Simulation summary

[DFT (r2SCAN)] alpha-tin monoxide (P4/nmm, tetragonal), Ga incorporated on the Sn sublattice neighboring K incorporated on the Sn sublattice: E(0/-2) - E_VBM = 0.21 eV
[r2SCAN with HSE06 band edges] PbUO₄ (lead uranate) (Pbcm, orthorhombic), F incorporated on the O sublattice, 8e Wyckoff site, (x, y, z) = (0.3, 0.09, 0.58): E(+1/0) - E_VBM = 1.63 eV, E_CBM - E(+1/0) = 1.51 eV
[r2SCAN+rVV10 with HSE06 band edges] MgZnSe₂ (P3m1, trigonal), Li incorporated on the Mg sublattice (remark: further charges may be stable): E(0/-1) - E_VBM = 0.56 eV, E_CBM - E(0/-1) = 2.22 eV
[DD-RSH-CAM] CaLaAgTe3 (P21/m), Ag vacancy: E(0/-1) - E_VBM = 0.03 eV, E_CBM - E(0/-1) = 1.35 eV
[DFT (r2SCAN)] rutile tin dioxide (P4₂/mnm, tetragonal), F incorporated on the O sublattice neighboring a vacant Sn site (remark: the host may rearrange around F_O–v_Sn(0); F_O–v_Sn can rearrange into a lower defect): E(0/-2) - E_VBM = 0.95 eV
[hybrid DFT (HSE06)] Ag₂CdSiTeSe₃ (Cm, monoclinic), N incorporated on the Te sublattice: E(0/-1) - E_VBM = 0.10 eV, E_CBM - E(0/-1) = 1.11 eV
[r2SCAN+rVV10 with HSE06 band edges] CdSe (cadmium selenide) (P6₃mc, hexagonal), Li incorporated on the Cd sublattice, 2b position, fractional coordinates 1/3, 2/3, 0.25 (remark: further charges may be stable): E(0/-1) - E_VBM = 0.13 eV, E_CBM - E(0/-1) = 1.43 eV
[hybrid DFT (HSE06)] Si (silicon), substitutional S neighboring substitutional Sb: E(+1/0) - E_VBM = 1.06 eV, E_CBM - E(+1/0) = 0.09 eV
[hybrid DFT (HSE06)] C₉H₇AgN₂ (P2₁, monoclinic), S incorporated on the N sublattice, 2a site at (0.02, 0.51, 0.29): E(+1/0) - E_VBM = 2.02 eV, E_CBM - E(+1/0) = 1.76 eV, E(0/-1) - E_VBM = 3.63 eV, E_CBM - E(0/-1) = 0.14 eV
[r2SCAN with HSE06 band edges] Ag₂HgGeS₄ (I-42m, tetragonal), F incorporated on the S sublattice: E(+1/0) - E_VBM = 1.22 eV, E_CBM - E(+1/0) = 0.01 eV
[hybrid DFT (HSE06)] Ag2InAlO4 (P-3m1), interstitial H: E(+1/0) - E_VBM = 1.99 eV, E_CBM - E(+1/0) = 0.06 eV
[r2SCAN with HSE06 band edges] CaGeO₃ (calcium metagermanate) (P-1, triclinic), H interstitial: E(+1/-1) - E_VBM = 4.09 eV, E_CBM - E(+1/-1) = 1.13 eV